Crystal, Space group, Case, Theory, Remark, Result
AgCu2PS4, No. 31, "Co_P, 1 in 4", PBEsol+DMFT, -, long-time d-shell moment in the paramagnet (maximum over sites) 0.165 μB; largest instantaneous d-shell moment m_inst 1.441 μB
Nb4AuSiC2, No. 187, -, PBEsol+DMFT, -, long-time d-shell moment in the paramagnet (maximum over sites) 0.083 μB; largest instantaneous d-shell moment m_inst 1.694 μB
Mn12W2CrFe, No. 44, -, PBEsol+DMFT, -, long-time d-shell moment in the paramagnet (maximum over sites) 1.768 μB; largest instantaneous d-shell moment m_inst 2.555 μB
MnGaAl, No. 38, -, PBEsol+DMFT, -, long-time d-shell moment in the paramagnet (maximum over sites) 1.178 μB; largest instantaneous d-shell moment m_inst 2.212 μB
stannite Cu2ZnSnSe4, -, "Ru_Cu, 1 in 8", PBEsol+DMFT, -, long-time d-shell moment in the paramagnet (maximum over sites) 2.282 μB; largest instantaneous d-shell moment m_inst 2.476 μB
Sc3Co2Pd, No. 123, -, PBEsol+DMFT, -, long-time d-shell moment in the paramagnet (maximum over sites) 0.342 μB; largest instantaneous d-shell moment m_inst 1.431 μB; ratio of the quasiparticle effective mass to the band mass 1.504
YRu2CP, No. 63, -, PBEsol+DMFT, -, long-time d-shell moment in the paramagnet (maximum over sites) 0.047 μB; largest instantaneous d-shell moment m_inst 1.494 μB; ratio of the quasiparticle effective mass to the band mass 1.088
Mg2PN3, Cmc21, "Ti substituting for Mg, 1 in 12", PBEsol+DMFT, -, long-time d-shell moment in the paramagnet (maximum over sites) 1.885 μB; largest instantaneous d-shell moment m_inst 2.063 μB
Mn7Fe, No. 225, -, PBEsol+DMFT, -, long-time d-shell moment in the paramagnet (maximum over sites) 0.586 μB; largest instantaneous d-shell moment m_inst 2.103 μB
Hf4ZrS10, No. 164, "Nb_Hf (site 1 of 2), 1 in 12", PBEsol+DMFT, -, long-time d-shell moment in the paramagnet (maximum over sites) 0.503 μB; largest instantaneous d-shell moment m_inst 1.680 μB
(100)-oriented BaIrNiAs2 surface, No. 119, 6.0 Å film, PBEsol+DMFT, -, long-time d-shell moment in the paramagnet (maximum over sites) 0.060 μB; largest instantaneous d-shell moment m_inst 0.989 μB; ratio of the quasiparticle effective mass to the band mass 1.153
A15 Ti3Pt, -, -, PBEsol+DMFT, -, long-time d-shell moment in the paramagnet (maximum over sites) 0.201 μB; largest instantaneous d-shell moment m_inst 1.641 μB
TiCoGeSi, Pmn21, "(100) surface, 5.7 Å film", PBEsol+DMFT, -, long-time d-shell moment in the paramagnet (maximum over sites) 0.274 μB; largest instantaneous d-shell moment m_inst 1.653 μB; ratio of the quasiparticle effective mass to the band mass 1.334
Ba4NiO6, No. 167, -, PBEsol+DMFT, -, long-time d-shell moment in the paramagnet (maximum over sites) 0.047 μB; largest instantaneous d-shell moment m_inst 1.198 μB
V2ReMoS8, Pmm2, -, PBEsol+DMFT, -, long-time d-shell moment in the paramagnet (maximum over sites) 0.274 μB; largest instantaneous d-shell moment m_inst 1.786 μB
(010)-oriented Mn2ZrWO8 surface, No. 65, 3.5 Å film, PBEsol+DMFT, not the ground state, long-time d-shell moment in the paramagnet (maximum over sites) 3.961 μB; largest instantaneous d-shell moment m_inst 4.035 μB